First-principles data

Crystal, Symmetry, System, Theory, Result
hexagonal GaAlTe₂, P6₃mc, carriers: electrons, "a model fitted to full electron-phonon transport (PBEsol, on bands fitted to HSE06's, with spin-orbit coupling)", "best power factor with electrons, as a mean over directions, by a model fitted to full matrix elements 14 μW/(cm K²)"
hexagonal HfZn₂, P6₃/mmc, -, GGA-PBEsol, energy of formation -0.24 eV per atom
orthorhombic VWC, P2₁2₁2, (210) slab, r²SCAN, surface energy 3.12 J/m²
hexagonal TiVAlN, P6₃mc, -, r²SCAN, largest atomic moment 0.65 μB; magnetisation 0.00 T; size of the spin polarisation at Fermi level 0.00 %; lead of parallel spins over the best other order -5 meV per magnetic atom
monoclinic CsGeSbS₄, P2₁, -, r²SCAN+rVV10, density 3.76 g/cm³; energy above competing phases -4 meV/atom; cohesive energy 3.58 eV/atom
hexagonal ReB₃ (rhenium triboride), P6₃/mmc, -, r²SCAN, density 10.17 g/cm³; energy above competing phases 311 meV/atom; cohesive energy 6.50 eV/atom; states at Fermi level 0.50 per eV per atom
triclinic Bi₈Fe₅Cr₃O₂₄, P1, -, r²SCAN+U, shear modulus 57 GPa; Young's modulus 148 GPa
trigonal Re₂AgB₃, P-3m1, -, r²SCAN+rVV10, density 12.99 g/cm³; energy above competing phases 190 meV/atom; cohesive energy 6.51 eV/atom; states at Fermi level 0.38 per eV per atom
CsMnGaF7, C2, -, r²SCAN+U, density 4.35 g/cm³; energy above competing phases 20 meV/atom
CuPt-ordered Ga₂AsP, -, (11-20) slab, r²SCAN, surface energy 0.79 J/m²
cubic RbAsCl₆, F-43m, -, r²SCAN+rVV10, density 2.68 g/cm³; energy above competing phases 23 meV/atom; cohesive energy 2.58 eV/atom
hexagonal Mg₂Cu₃Zn, P6₃/mmc, -, r²SCAN, "phonon-limited resistivity at 300 K along the best direction in r2SCAN, with any correction for spin-orbit coupling 7.03 μΩ cm"
PbSn2Te3, Cmc21, "temperature: 600, bands: hse06, carriers: holes, doping: 19", perturbation theory (r²SCAN), "electronic permittivity, as AMSET was given it 20.8"
orthorhombic IrPtP₄, Pbca, -, HSE, theoretical least direct gap 1.44 eV; theoretical band gap with spin-orbit coupling 1.30 eV
Ti3Ta4W12Ru4Os4Sn3, Cmmm, -, r²SCAN, volume 15.8 Å³ per atom
monoclinic AlTi(BO₃)₂, P2/c, -, r²SCAN+U, bulk modulus 206 GPa
PbTiWO6, P21/c, -, "r²SCAN with the gap of HSE06, with independent particles", film's extinction coefficient k at 532 nm 0.00; film's refractive index n at 532 nm 2.58
orthorhombic Lu₂SnS₅, Pmmn, -, r²SCAN, volume 25.0 Å³ per atom
cubic Sc₆Fe₁₆Ga₇, Fm-3m, -, "r²SCAN, quasi-harmonic to first order", mean linear thermal expansion at 300 K by r2SCAN 9.2 10⁻⁶/K; mean linear thermal expansion from 300 to 1000 K by r2SCAN 9.6 10⁻⁶/K; mean Grüneisen parameter at 300 K by r2SCAN 1.16; thermal pressure coefficient at 300 K by r2SCAN 3.09 MPa/K
Ti4Ag9C3, R-3m, -, r²SCAN, volume 15.0 Å³ per atom
monoclinic HfZr₂TiO₈, P2₁, (012) slab, r²SCAN+rVV10, surface energy 1.35 J/m²
Tl4AgGaTe4, I222, -, r²SCAN, volume 34.8 Å³ per atom
hexagonal Li₂CuSb, P6₃/mmc, (0001) slab, r²SCAN, surface energy 0.35 J/m²
orthorhombic Mg₃Se₄, P2₁2₁2, -, r²SCAN+rVV10, energy of formation -1.15 eV per atom